Simulation summary

EuZnS2 [R-3m] was studied in GGA-PBE (remark: doubtful), where its density of states N(E) averaged over approximately EF ± 0.2 eV equals 0.336 states/eV per atom and its near-EF spin polarization equals 95.05 %.
Within TPSS, TaTiGe₂Si₂ [F222] is found to have a density of states N(E) averaged over approximately EF ± 0.2 eV of 0.273 states/eV per atom.
Sr2ZrRuO6 [P4/mmm] was studied in GGA-PBEsol, where its density of states N(E) averaged over approximately EF ± 0.2 eV equals 0.309 states/eV per atom, its near-EF spin polarization equals -28.85 % and its maximum spin magnetic moment on a single atom equals 1.356 μ_B.
Within GGA-PBEsol, GaInPtLi [F4̄3m] (lattice parameters set to LiPtAgGa values) is found to have a density of states N(E) averaged over approximately EF ± 0.2 eV of 0.242 states/eV per atom and a mean Fermi speed of 10.44 10⁵ m/s.
calcite-type vanadium borate (+1.2% equibiaxial strain in (0001)) was studied in GGA-PBE, where its density of states N(E) averaged over approximately EF ± 0.2 eV equals 0.405 states/eV per atom, its near-EF spin polarization equals 100 % and its maximum spin magnetic moment on a single atom equals 1.913 μ_B.
Within GGA-PBE, PtAgSnSb [Pmn21] (on the lattice of CoAgSnSb) is found to have a density of states N(E) averaged over approximately EF ± 0.2 eV of 0.449 states/eV per atom.
Within GGA-PBE, CuHgAs [P4/nmm] (under an applied pressure of 1.5 GPa) is found to have a density of states N(E) averaged over approximately EF ± 0.2 eV of 0.326 states/eV per atom.
Within r2SCAN meta-GGA, distrontium cuprate [Immm] (lattice parameters set to Sr₂PdO₃ values) is found to have a density of states N(E) averaged over approximately EF ± 0.2 eV of 0.123 states/eV per atom.